We ran r²SCAN on ordered In<sub>0.5</sub>Ga<sub>0.25</sub>Al<sub>0.25</sub>Sb in P-4m2 and found that its lowest optical phonon at the zone centre (negative if imaginary) is 34.03 cm⁻¹.
We ran PBE on hexagonal close-packed Mg and found that its lowest optical phonon at the zone centre (negative if imaginary) is 129.4 cm⁻¹.
When ordered HgS<sub>0.5</sub>Te<sub>0.5</sub> in R3m is calculated with RPBE, the lowest optical phonon at the zone centre (negative if imaginary) is 22.03 cm⁻¹.
When intermetallic Ir<sub>2</sub>Pd in I4/mmm is calculated with PET-MAD-S 1.6 (machine-learned potential), the lowest optical phonon at the zone centre (negative if imaginary) is 121.7 cm⁻¹.
When indium aluminum phosphide (In<sub>2</sub>AlP<sub>3</sub>) in P3m1 is calculated with GFN1-xTB (tight binding), the lowest optical phonon at the zone centre (negative if imaginary) is 41.62 cm⁻¹.
When cubic TeZn (ε<sub>biax</sub> = -1% in the (111) plane) is calculated with PBE, the lowest optical phonon at the zone centre (negative if imaginary) is 170.4 cm⁻¹.
When L12 Pt3Ag in Pm-3m is calculated with EAM (force field), the lowest optical phonon at the zone centre (negative if imaginary) is 103.6 cm⁻¹.
When GeO<sub>8</sub>Ti<sub>3</sub> in P312 (uniaxially strained by -4.5% along [0001]) is calculated with rigid-ion Morse (force field), the lowest optical phonon at the zone centre (negative if imaginary) is -45.79 cm⁻¹.
When intermetallic CaAl<sub>2</sub> in Fd-3m (lattice fixed to that of BaAl<sub>2</sub>) is calculated with PBEsol, the lowest optical phonon at the zone centre (negative if imaginary) is 140.6 cm⁻¹.
When IInS<sub>4</sub>Ti<sub>2</sub> in P4/mmm is calculated with SevenNet-l3i5 (machine-learned potential), the lowest optical phonon at the zone centre (negative if imaginary) is -34.46 cm⁻¹.
When tetragonal perovskite KNbO<sub>3</sub> (uniaxially strained by -1.5% along [110]) is calculated with r2SCAN+D3(BJ)-ATM, the lowest optical phonon at the zone centre (negative if imaginary) is -69.36 cm⁻¹, the mean electronic relative permittivity is 5.051 and the long-wavelength refractive index (mean over directions) is 2.247. When unstrained KNbO3 (Amm2) is measured, the electronic permittivity is 4.5 (single crystal, at 1060 nm, square of refractive index at 1.06 um) and the refractive index is 2.33 (at 633 nm).
We ran PET-OMat-S (machine-learned potential) on intermetallic CeNi<sub>4</sub>Cd in F-43m (uniaxially strained by -0.75% along [001]) and found that its lowest optical phonon at the zone centre (negative if imaginary) is 105.7 cm⁻¹.